DFT results

## Ru substituting for Si at the coincidence interface of Si-terminated CoSi2(111) with Ta-terminated WC-type TaN(0001), substituting on the most open Si site, one solute atom per 0.86 nm², matched at 7:12 surface cells, rotated by 10.9°, TaN strained by -2.2% and -2.2%
r2SCAN results
remark: not checked against measurements; an idealized interface, with no sites tried inside the TaN; may depend strongly on the coverage
solute segregation energy, referenced to a substitutional site in bulk CoSi2 (negative values favour segregation): 0.59 eV

## Ni occupying a Co site at the coincidence-site-lattice Σ5 (310)[001] symmetric tilt boundary in fluorite CoSi2, areal solute density 1/0.89 nm⁻²
RPBE results
remark: not checked against measurements
minimum segregation energy over all sites, relative to a substitutional site in bulk CoSi2 (negative if bound): -0.14 eV

## Co-site Mn at the Si-terminated CoSi2(111)–BLG coincidence interface, one solute atom in 1.10 nm², cells matched 3:7 at the surfaces, in-plane twist 10.9°, graphene strains 0.1% and 0.1%
rev-vdW-DF2 results
remark: not checked against measurements; an idealized interface, with no sites tried inside the graphene
minimum segregation energy over all sites, relative to a substitutional site in bulk CoSi2 (negative if bound): -0.12 eV

## Zn incorporated on the Si sublattice where Si-terminated CoSi2(111) meets β-Si3N4(0001) in a coincidence lattice, substitutional on Si (0.7 Å from the interface plane, one solute per 0.49 nm²), 4:1 commensurate cells, misorientation 0°, Si3N4 strains -1.2% and -1.2%
r2SCAN results
remark: not checked against measurements; an idealized interface, with no sites tried inside the Si3N4; depends on the coverage, as the cell is narrow
solute segregation energy, referenced to a substitutional site in bulk CoSi2 (negative values favour segregation): -0.11 eV